Simulation summary

* a-Na2Si2O5, one H2 molecule, guest in the most stable position of one cell, its centre 2.47 Å from the nearest atom of the empty glass, nearest guest–host pair H–O at 2.36 Å: r2SCAN+rVV10 (remark: not checked against measurements; a learned potential made the glass; bonds of the glass change) solution energy (from the free gas, negative if bound) -0.14 eV, zero-point correction to the solution energy 0.11 eV
* added Sn atom in a-Ni50Zr50, seeded in the largest open-volume sites and relaxed, site-averaged: RPBE on r2SCAN geometries (remark: not checked against measurements; a learned potential made the glass) solution energy (against bulk Sn) -0.24 eV
* added Ti atom in a-Si4O5N2, charge state q = +1, electron chemical potential at midgap, average over the cells' most stable sites: DD-PBE0 on r2SCAN geometries (remark: not checked against measurements; a learned potential made the glass) solution energy (against a free Ti atom) -3.82 eV
* ZrN (Fm-3m), O trapped at a vacancy of N, O next to 6 Zr, including the vacancy's formation, O taken from H2O with release of H2, removed N referred to the pure element: r2SCAN+rVV10 on rescaled r2SCAN geometries (remark: not checked against measurements) solution energy (without zero-point energy) 1.10 eV, solution energy (with zero-point energy from r2SCAN) 0.86 eV